DFT results

formula	space group	case	method	remark	conduction-band effective mass [m_0]
C4H12F4O2Se2Sn2	P-1	-	HSE06+D3(BJ)	doubtful	1.73
Na3Ba3Sb2Bi	P-62m	at 3 GPa	HSE06 hybrid DFT	-	0.25